Compound & Symmetry & System & Method & Remark & Surface energy γ [J m⁻²] & measured \\
\hline
MoCo & P4/mmm & (101) surface, 8.5 Å film & r2SCAN & doubtful: it includes the strain energy of another functional's geometry & 2.88 & - \\
Y2HfGeO7 & Cm & (010) surface, 13.9 Å film & PBE & doubtful: it includes the strain energy of another functional's geometry & 1.18 & - \\
B2 YAu & Pm-3m & (110) surface, 5.1 Å film & revPBE & doubtful: it includes the strain energy of another functional's geometry & 0.97 & - \\
(11-20)-oriented WMoC surface & R3m, no. 160 & t_film = 4.5 Å & PET-OMat-S (machine-learned potential) & - & 3.06 & - \\
Pt & Fm-3m & (001) surface, 7.9 Å film & MEAM (force field) & - & 2.27 & Pt (Fm-3m): mean surface energy = 2.28 J/m² (polycrystal) \\
(010)-oriented GeSi2N4 surface & P21/m, no. 11 & t_film = 7.5 Å & LDA & doubtful: it includes the strain energy of another functional's geometry & 2.84 & - \\
WRuO4 & P-421m & (100) surface, 9.5 Å film & PBE & doubtful: it includes the strain energy of another functional's geometry & 1.22 & - \\
(001)-oriented FeSi-type OsSi surface & - & t_film = 9.6 Å & PBE & - & 2.65 & - \\
(10-10)-oriented NiCu2Al3 surface & P-3m1, no. 164 & t_film = 10.7 Å & EAM (force field) & - & 1.35 & - \\
(11-20)-oriented Si2CGe surface & R3m, no. 160 & t_film = 5.3 Å & PBE & - & 1.18 & - \\
(001)-oriented TiNiSi2 surface & Pmmn, no. 59 & t_film = 9.7 Å & PW91 & doubtful: it includes the strain energy of another functional's geometry & 1.12 & - \\
Ga5P4Sb & I-4m2 & (100) surface, 3.9 Å film & PBEsol & - & 0.61 & - \\
(0001)-oriented dhcp Al surface & - & t_film = 4.6 Å & CHGNet 0.3.0 (machine-learned potential) & - & 0.43 & Al (Fm-3m): mean surface energy = 1.08 J/m² (at the melting point) \\
(111)-oriented cuprite-type Ag2O surface & - & t_film = 5.4 Å & PET-OMAD-S (machine-learned potential) & - & 0.58 & - \\
(110)-oriented Au5Ag surface & C2/m, no. 12 & t_film = 5.4 Å & r2SCAN & doubtful: it includes the strain energy of another functional's geometry & 1.10 & - \\
(010)-oriented TaW surface & Cmmm, no. 65 & t_film = 13.7 Å & PET-MAD-S 1.6 (machine-learned potential) & - & 2.91 & - \\
(010)-oriented baddeleyite-type HfO2 surface & - & t_film = 7.8 Å & RPBE & doubtful: it includes the strain energy of another functional's geometry & 2.27 & - \\
(110)-oriented BPC2 surface & P2221, no. 17 & t_film = 5.7 Å & vdW-DF-cx & doubtful: it includes the strain energy of another functional's geometry & 2.46 & - \\
(010)-oriented TaWMo3 surface & Cm, no. 8 & t_film = 8.9 Å & PET-OMat-S (machine-learned potential) & - & 2.87 & - \\
(110)-oriented half-Heusler ScNiSb surface & - & t_film = 6.4 Å & PBEsol+U & doubtful: it includes the strain energy of another functional's geometry & 1.57 & - \\
(010)-oriented ordered Ga0.6Al0.4As0.8Sb0.2 surface & Imm2, no. 44 & t_film = 4.1 Å & PET-OMAD-S (machine-learned potential) & - & 0.55 & - \\
(001)-oriented ZrSb surface & P213, no. 198 & t_film = 11.2 Å & PBEsol & - & 1.30 & - \\
LiBaBi & P-62m & (10-10) surface, 7.3 Å film & revTPSS & doubtful: it includes the strain energy of another functional's geometry & 0.60 & - \\
(010)-oriented RbTlTe surface & Pnma, no. 62 & t_film = 5.1 Å & PET-OMat-S (machine-learned potential) & - & 0.13 & - \\
(11-20)-oriented ScAlO3 surface & R3c, no. 161 & t_film = 7.7 Å & PBE & - & 1.45 & - \\
Heusler Co2MnSi & Fm-3m & (110) surface, 3.9 Å film & PBE & doubtful: it includes the strain energy of another functional's geometry & 2.32 & - \\
(100)-oriented WTiO4 surface & Cmmm, no. 65 & t_film = 13.4 Å & PBE & - & 0.75 & - \\
argutite (GeO2) & - & (100) face, t_film = 11.1 Å & LAK & doubtful: it includes the strain energy of another functional's geometry & 1.19 & - \\
(110)-oriented LaNi2SiGe surface & I4mm, no. 107 & t_film = 4.1 Å & SevenNet-0 (machine-learned potential) & - & 1.04 & - \\
KBiS2 & R-3m & (11-20) surface, 8.3 Å film & PBE & - & 0.27 & - \\
HfTiO4 & Pmn21 & (100) surface, 5.8 Å film & SevenNet-0 (machine-learned potential) & - & 0.36 & - \\
(001)-oriented MoCo2B4 surface & Immm, no. 71 & t_film = 12.4 Å & PBEsol & - & 2.65 & - \\